DFT results

[ωB97X-D3(BJ)] gas-phase TiCl4 + CH3 → TiCl3 + CH3Cl abstraction transition state, doublet pathway: absolute frequency of the imaginary mode = 686 cm^-1, internuclear distance R(Ti–C) of the additional bond between the two reactant fragments = 3.90 Å, Ti-C MBO (additional reactant–reactant bond) = 0.18, overall charge on the first reactant's atoms by Hirshfeld (stockholder) partitioning = -0.11 e, spin density summed over the first reactant's atoms = 0.38
[r2SCAN+rVV10//rev-vdW-DF2] CHCNC adsorbate on the Al/Ir-terminated IrAl(110) facet (remark: the same calculation in rev-vdW-DF2 missed its lab check): formation energy referenced to gas-phase CH4, NH3 and H2 = 5.85 eV